a single Al adatom on bare anatase TiO2(101); transition-state theory on r2SCAN+rVV10 (remark: this method missed its lab check on barriers; the adatom is metastable, as it's lower once it enters or rearranges the surface; it lies within the top layers, so is no ordinary adatom; the program warned about an electronic state); single-path hopping rate in the most favourable direction at 25 °C: 2.3e-14 s⁻¹; single-path hopping rate in the most favourable direction at 100 °C: 7.8e-09 s⁻¹; single-path hopping rate in the most favourable direction at 250 °C: 0.016 s⁻¹; single-path hopping rate in the most favourable direction at 400 °C: 54 s⁻¹
clean (110)-oriented InP surface, C atom (in C2H5Zn; bonded to 2 H, C and Zn) of the adsorbed product of the step ZnEt2 → ZnEt* + Et*, θ = 0.68 nm⁻²; r2SCAN+rVV10 (remark: the product may have lower forms); interatomic distance between bonded C and H atoms: 1.10 angstrom; length of the C–C bond: 1.53 angstrom; interatomic distance between bonded C and Zn atoms: 1.94 angstrom; height z (z = 0 at the top heavy atom of the adsorbate-free surface): 2.2 angstrom